{"formula": "V4InC2Sb", "sg": "P-6m2", "xc": "r2SCAN+SOC", "cell volume per atom [Å3/atom]": 13}
{"formula": "MnInNO", "sg": "Pmc21", "xc": "GGA-PBEsol", "remark": "not the ground state", "cell volume per atom [Å3/atom]": 14}
{"formula": "In2MgO6Zn2", "sg": "R3m, #160", "case": "(11-20)-plane biaxial strain: +1%", "xc": "r²SCAN", "cell volume per atom [Å3/atom]": 13}
{"formula": "La3Y3Bi3Te2Se", "sg": "Cm", "xc": "GGA-PBEsol", "cell volume per atom [Å3/atom]": 31}
{"formula": "F6SiSr", "sg": "Fm-3m, #225", "xc": "N12", "cell volume per atom [Å3/atom]": 17}
{"formula": "AlBSb2", "sg": "P-4m2, #115", "xc": "GGA-PBEsol", "cell volume per atom [Å3/atom]": 23}
{"formula": "ordered Ba0.5Sr0.5ZnSn", "sg": "P-3m1, #164", "xc": "r²SCAN", "cell volume per atom [Å3/atom]": 30}
{"formula": "BaCaAsBr", "sg": "R-3m", "xc": "PET-OMat-S (machine-learned potential)", "cell volume per atom [Å3/atom]": 37}
{"formula": "MgZnSe2", "sg": "I-42d", "xc": "PET-OMat-S (machine-learned potential)", "cell volume per atom [Å3/atom]": 25}
{"formula": "LiLuNiSn", "sg": "F-43m", "case": "-2% biaxial strain in the (001) plane", "xc": "r²SCAN", "cell volume per atom [Å3/atom]": 16}
{"formula": "Bi2CoO6", "sg": "P-31m, #162", "case": "+2.4% axial strain in the [0001] direction", "xc": "r²SCAN", "cell volume per atom [Å3/atom]": 13}
{"formula": "YCuGa5", "sg": "P4/mmm", "xc": "mBEEF", "cell volume per atom [Å3/atom]": 18}
{"formula": "MoP2", "sg": "Cmc21", "case": "-1.5% uniaxial strain along [100]", "xc": "r²SCAN", "cell volume per atom [Å3/atom]": 15}
{"formula": "Mg4ZnO5", "sg": "R-3m", "case": "+0.8% biaxial strain in the (0001) plane", "xc": "PET-OMAD-S (machine-learned potential)", "cell volume per atom [Å3/atom]": 10}
{"formula": "Ti5Cr", "sg": "Cmmm", "xc": "PET-OMat-S (machine-learned potential)", "cell volume per atom [Å3/atom]": 16}
{"formula": "Cu2Mg2Y", "sg": "I4/mmm, #139", "xc": "SevenNet-0 (machine-learned potential)", "cell volume per atom [Å3/atom]": 20}